DFT results

Task: estimate the HSE06 result for CsKMo₂S₆ [P1, no. 1].
Answer: calculated smallest direct gap 2.30 eV

Q: What does HSE06 give for BaPbZr2O6 [Amm2]?
A: The calculated smallest direct gap is 5.15 eV, the ρ_calc is 7.05 g/cm3 and the formation energy ΔEcp relative to the most competing phases is 31 meV per atom.

Q: What does r2SCAN+D4 give for HfNBr [Pmmn]?
A: The ΔHf is -1.9 eV/atom.

Q: What does r2SCAN+rVV10 give for HgIn₂Sn₂ [P2₁/m, no. 11]?
A: The total solar absorptance of a smooth, flat surface is 16 %, the localized surface plasmon resonance quality factor −ε1/ε2 at 633 nm is 1.52, the R at 633 nm is 84 %, the luminous transmittance in daylight (10 nm film) is 15 %, the variation of reflectance R with polarisation at 633 nm is 5 points and the avg. imaginary dielectric constant from band-to-band transitions (800–2500 nm) is 90.1.